First-principles data

Crystal  Symmetry  Case  Functional  Remark  Result
KSmO₂  R-3m  -  DFT-PBEsol  -  density of states within about 0.2 eV of the Fermi level 1.586 states/eV per atom; mean Fermi velocity 0.535 10⁵ m/s; spin polarisation near the Fermi level 100 %; largest spin moment on one atom 5.033 μB
BaPt₂B₂  I4/mmm  -  HSEsol  -  density of states within about 0.2 eV of the Fermi level 0.195 states/eV per atom
Zr₆CSb  R-3  -  DFT-r2SCAN  -  density of states within about 0.2 eV of the Fermi level 0.520 states/eV per atom; shear modulus (Hill average) 56.03 GPa; Young's modulus (Hill average) 144.0 GPa; elastic constant C11 188.9 GPa; elastic constant C12 66.77 GPa; elastic constant C13 74.27 GPa
HoFe₃B₂  P6/mmm  -  PBEsol+SOC  doubtful  density of states within about 0.2 eV of the Fermi level 1.356 states/eV per atom
TaV2Si6  C222  at 2.5 GPa  DFT-r2SCAN  -  density of states within about 0.2 eV of the Fermi level 0.441 states/eV per atom
MoFe₄Au  F-43m  -  DFT-PBEsol  doubtful  density of states within about 0.2 eV of the Fermi level 0.857 states/eV per atom; spin polarisation near the Fermi level -14.67 %; largest spin moment on one atom 1.737 μB
Ti₆CuTe₂  P-62m  cell parameters taken from Zr₆CuTe₂  DFT (LDA)  -  density of states within about 0.2 eV of the Fermi level 1.123 states/eV per atom
Hf₄TiPt₃  Cmmm  cell parameters taken from Ta₄TiPt₃  DFT (LDA)  -  density of states within about 0.2 eV of the Fermi level 0.904 states/eV per atom
HfCuPb  P6₃/mmc  cell parameters taken from HfCuSn  rVV10  -  density of states within about 0.2 eV of the Fermi level 0.344 states/eV per atom
Ca₂LaPt₂PdGe₃  Amm2  cell parameters taken from Ca₂LaPt₂PdSn₃  vdW-DF-cx  -  density of states within about 0.2 eV of the Fermi level 0.544 states/eV per atom
Sc₅Ag₄Zn  P4/mmm  uniaxial [110] strain of -4.5%  DFT-HSE06  -  density of states within about 0.2 eV of the Fermi level 0.558 states/eV per atom; uniaxial stress, positive in tension -4.345 GPa
MnNi₅  P-62m  (0001)-plane biaxial strain: -0.75%  DFT-r2SCAN  -  density of states within about 0.2 eV of the Fermi level 0.951 states/eV per atom; spin polarisation near the Fermi level -68.66 %; largest spin moment on one atom 3.571 μB; energy relative to the unstrained cell 1.502 meV/atom; mean in-plane stress, positive in tension -3.044 GPa
Mg₂Hf₂Sc  I4/mmm  -  v2-sregTM  doubtful  density of states within about 0.2 eV of the Fermi level 0.920 states/eV per atom
Hf2NbTl  Cmcm  -  DFT-HSE06  -  density of states within about 0.2 eV of the Fermi level 0.706 states/eV per atom
Ti₂NbVSi₄  Pmmm  (010)-plane biaxial strain: -4.5%  DFT-PBEsol  -  density of states within about 0.2 eV of the Fermi level 0.444 states/eV per atom; energy relative to the unstrained cell 73.20 meV/atom; mean in-plane stress, positive in tension -20.27 GPa
Nb6FeSb2  P-62m  -  r2SCAN+rVV10  -  density of states within about 0.2 eV of the Fermi level 0.661 states/eV per atom